| compound | symmetry | system | theory | remark | result | expt. |
|---|---|---|---|---|---|---|
| NbV | Cmmm | - | PBEsol | - | volume 15 Å³ per atom | - |
| Al2YScO6 | R32, No. 155 | - | PBE | - | hole mass (harmonic mean over directions) 0.949 m_e | - |
| SnVHf2S8 | - | two-dimensional (2D) nanosheet | PBEsol | - | density of states within about 0.2 eV of the Fermi level 0.330 states/eV per atom; spin polarisation near the Fermi level 94.69 %; largest spin moment on one atom 0.957 μB | - |
| Ag2CuIn | I-4m2 | - | MACE-MPA-0 (machine-learned potential) | - | formation energy 0.0 eV per atom | - |
| Cu4Ni | R-3m, No. 166 | +1.2% uniaxial strain along [0001] | PBEsol | doubtful | mean transverse strain -0.345 % | - |
| stannite copper manganese tin selenide | I-42m, No. 121 | - | MACE-MPA-0 (machine-learned potential) | - | volume 24 Å³ per atom | - |
| BiCu4As3S4 | Pm, No. 6 | -0.8% biaxial strain in the (001) plane | PBEsol | doubtful: the average over energy may be far from the value at the Fermi level itself, and can even change the other way | density of states within about 0.4 eV of the Fermi level 0.132 states/eV per atom | - |
| La2Cu2Ag | P4/mbm | - | PBE+D3(BJ) | doubtful | density of states within about 0.2 eV of the Fermi level 0.696 states/eV per atom | - |
| ZrSiC2 | P3m1 | - | PBE | - | density 4.426 g/cm³; mean distance to the nearest neighbour 2.005 Å; lattice constant a 3.323 Å; lattice constant c 16.88 Å; mean distance from the Zr site to its 4 nearest neighbours 2.150 Å | - |
| WZrN2 | P-6, No. 174 | -1% biaxial strain in the (10-10) plane | AM05 | - | density of states within about 0.4 eV of the Fermi level 0.152 states/eV per atom; energy relative to the unstrained cell 4.259 meV/atom; mean in-plane stress, positive in tension -6.029 GPa | - |
| wurtzite cadmium telluride | - | +1% biaxial strain in the (11-20) plane | PBEsol | - | energy relative to the unstrained cell 1.116 meV/atom; mean in-plane stress, positive in tension 0.630 GPa | - |
| WC-type niobium nitride | - | +2% biaxial strain in the (0001) plane | PBEsol | - | lattice constant a 2.992 Å; lattice constant c 2.836 Å; density 8.073 g/cm³; mean distance to the nearest neighbour 2.235 Å; shortest distance from N to its first shell of neighbours 2.235 Å; longest distance from N to its first shell of neighbours 2.235 Å | unstrained NbN (WC type, P-6m2): a = 2.95, c = 2.772 Å (N-deficient, NbN0.80-NbN0.90); unstrained NbN (phase not stated): density = 8470 kg/m³ |
| Zn2Co4Rb2O7 | P4_2/mnm, No. 136 | - | PBE+U | - | lattice constant a 11.01 Å; lattice constant c 3.442 Å | - |
| GaCuSi | P4/nmm, No. 129 | - | PET-MAD-S 1.6 (machine-learned potential) | without LO-TO splitting | highest zone-center phonon 317 cm⁻¹ | - |
| MoReTe4 | C2/m | -2.4% uniaxial strain along [010] | rev-vdW-DF2 | - | volume 25 Å³ per atom | - |
| CuO (cupric oxide) | P4_2/mmc, No. 131 | - | PBEsol+D3 | - | density of states within about 0.2 eV of the Fermi level 0.552 states/eV per atom; mean Fermi velocity 3.038 10⁵ m/s | - |